rev-vdW-DF2 predicts that SiH<sub>4</sub>* + Cl* → SiH<sub>3</sub>* + HCl* on Mo(110) (8.9 Cl/nm² precoverage) (simulation cell of 1.12 nm² in the surface plane) (remark: this method missed its lab check on clean surfaces' barriers; the layer rearranges into a higher form than its reference, and a lower one may exist; a lower path, on which other bonds change too, may exist; only an estimate, as no saddle converged) has a reverse reaction barrier with respect to separately adsorbed products of 1.11 eV.

RPBE//rev-vdW-DF2 gives Si<sub>2</sub>H<sub>6</sub>* → 2 SiH<sub>3</sub>* on O-precovered Ru(0001) (5.9 O/nm²) (simulation cell of 1.02 nm² in the surface plane) a reverse reaction barrier with respect to separately adsorbed products of 0.67 eV and an apparent activation barrier, referenced to the gas-phase reactant of -2.00 eV.